Simulation summary

[MACE-MPA-0 (machine-learned potential)] La2Pd3AgGe4 [C222], Si substituting for Ge (site 1 of 3), 1 in 12: substitution energy = -0.13 eV
[r2SCAN] Co2AuSi4 [R-3m], Cd substituting for Au, 1 in 4: substitution energy = 0.23 eV
[PBEsol] two-layer pseudowollastonite (calcium metasilicate), gold-on-silicon substitution (site 2 of 2), 1 out of 6: substitution energy = 11.08 eV
[PBEsol+D3(BJ)] Cu2CdSnS2Se2 [Fmm2], I substituting for Se, 1 in 8 (remark: doubtful: it includes the strain energy of another functional's geometry): substitution energy = 0.46 eV
[PBEsol] Zr₂AuAl₂ [No. 12], gallium-on-gold substitution, 1 out of 6: substitution energy = 0.18 eV
[LDA] Li₂InGaS₄ [No. 82], tin-on-indium substitution, 1 out of 4 (remark: doubtful: it includes the strain energy of another functional's geometry): substitution energy = 1.40 eV
[r2SCAN] B2 PdIn, chromium-on-palladium substitution, 1 out of 16: substitution energy = 1.62 eV
[r²SCAN+rVV10] sodalite-type tetracalcium trialuminate, copper-on-aluminum substitution, 1 out of 12: substitution energy = 7.41 eV
[BLYP] monoclinic magnesium tungsten oxide, iridium-on-tungsten substitution, 1 out of 8 (remark: doubtful: it includes the strain energy of another functional's geometry): substitution energy = 7.38 eV
[r²SCAN+rVV10] titanium aluminum carbide 312 [No. 194], sodium-on-titanium substitution (3-fold site), 1 out of 24 (remark: doubtful: it includes the strain energy of another functional's geometry): substitution energy = 4.98 eV
[HSE06] MgVO₂ [No. 12], strontium-on-magnesium substitution, 1 out of 8 (remark: doubtful: it includes the strain energy of another functional's geometry): substitution energy = 2.16 eV
[HSE06] Si₈C₇Ge [No. 38], boron-on-carbon substitution (site 1 of 4), 1 out of 14 (remark: doubtful: it includes the strain energy of another functional's geometry): substitution energy = 1.40 eV
[PET-OMat-S (machine-learned potential)] MgZr₂In₅ [No. 55], lead-on-indium substitution (site 2 of 3), 1 out of 20: substitution energy = 0.74 eV
[MACE-MPA-0 (machine-learned potential)] MgScNO [P4/mmm], Y substituting for Sc, 1 in 8: substitution energy = 1.02 eV
[r²SCAN+SOC] Sn₃Ge₅Se₂Te₆ [No. 8], iodine-on-tellurium substitution (site 1 of 6), 1 out of 18 (remark: doubtful: it includes the strain energy of another functional's geometry): substitution energy = 0.48 eV
[r²SCAN+SOC] Pd₅SnGe [No. 123], cadmium-on-tin substitution, 1 out of 4 (remark: doubtful: it includes the strain energy of another functional's geometry): substitution energy = 0.57 eV
[vdW-DF] stannite CZTSe, aluminum-on-copper substitution, 1 out of 8 (remark: doubtful: it includes the strain energy of another functional's geometry): substitution energy = -1.25 eV
[HSE06] Cu₃Sn [No. 194], antimony-on-copper substitution, 1 out of 18 (remark: doubtful): substitution energy = 1.66 eV
[r²SCAN+SOC] La₂Ru₂CGe₂ [No. 12], calcium-on-lanthanum substitution, 1 out of 8 (remark: doubtful: it includes the strain energy of another functional's geometry): substitution energy = 0.71 eV
[HSE06] Au₆Ag [No. 123], zinc-on-silver substitution, 1 out of 4 (remark: doubtful: it includes the strain energy of another functional's geometry): substitution energy = -0.47 eV
[PBEsol] β-molybdenum digermanide, iron-on-germanium substitution, 1 out of 18: substitution energy = 1.54 eV
[r2SCAN] Ag₃Cu₂Al₃ [No. 160], zinc-on-aluminum substitution (next to 9 Al and 3 Cu), 1 out of 12: substitution energy = 0.25 eV
[mBEEF] molybdenum diphosphide [No. 36], lutetium-on-molybdenum substitution, 1 out of 12 (remark: doubtful: it includes the strain energy of another functional's geometry): substitution energy = 0.61 eV
[r2SCAN] ScAuCuGa [No. 216], palladium-on-copper substitution, 1 out of 8: substitution energy = -0.89 eV